Task: estimate the HSE06 result for hexagonal Ga2PdPtTi2 in P-6m2 (under an applied pressure of 4 GPa) (remark: without LO-TO splitting).
Answer: highest phonon wavenumber at q = 0 (without LO–TO splitting) 305 1/cm

Q: What does PBEsol give for tetragonal Ca4GeSe5 in I4 (remark: without LO-TO splitting)?
A: The highest phonon wavenumber at q = 0 (without LO–TO splitting) is 208 1/cm.

Task: estimate the PBEsol result for rhombohedral Ag2LaZn in R-3m (lattice fixed to that of MgLaAg2) (remark: without LO-TO splitting).
Answer: highest phonon wavenumber at q = 0 (without LO–TO splitting) 139 1/cm

Q: What does PET-MAD-S 1.6 (machine-learned potential) give for tetragonal Ag2Pt5 in I4/mmm (remark: without LO-TO splitting)?
A: The highest phonon wavenumber at q = 0 (without LO–TO splitting) is 173 1/cm.

Q: What does PET-OMat-S (machine-learned potential) give for trigonal CNNb2 in P3m1 (remark: without LO-TO splitting)?
A: The highest phonon wavenumber at q = 0 (without LO–TO splitting) is 600 1/cm.

Q: What does HSE06 give for inverse Heusler Fe2CoSi in F-43m (-0.75% biaxial strain in the (001) plane) (remark: doubtful: the cells may be in different spin or electronic states, so their differences needn't come from the stated change; without LO-TO splitting)?
A: The highest phonon wavenumber at q = 0 (without LO–TO splitting) is 351 1/cm.

Task: estimate the r²SCAN result for cubic MnPb in P2_13 (remark: without LO-TO splitting).
Answer: highest phonon wavenumber at q = 0 (without LO–TO splitting) 143 1/cm

Q: What does r²SCAN give for Sc3ZrCu2 in P4/mmm (-1.2% biaxial strain in the (001) plane) (remark: without LO-TO splitting)?
A: The highest phonon wavenumber at q = 0 (without LO–TO splitting) is 213 1/cm.

Q: What does r²SCAN give for HfPd6In in P4/mmm (remark: without LO-TO splitting)?
A: The highest phonon wavenumber at q = 0 (without LO–TO splitting) is 196 1/cm.

Task: estimate the PBEsol result for rhombohedral C2GeSi7 in R3m (under an applied pressure of 2 GPa) (remark: without LO-TO splitting).
Answer: highest phonon wavenumber at q = 0 (without LO–TO splitting) 754 1/cm

Task: estimate the r²SCAN result for HfCoNiSi3 in R3m (at 2 GPa) (remark: without LO-TO splitting).
Answer: highest phonon wavenumber at q = 0 (without LO–TO splitting) 355 1/cm

Q: What does MACE-MPA-0 (machine-learned potential) give for hexagonal CsScTe2 in P6_3/mmc (remark: without LO-TO splitting)?
A: The highest phonon wavenumber at q = 0 (without LO–TO splitting) is 229 1/cm.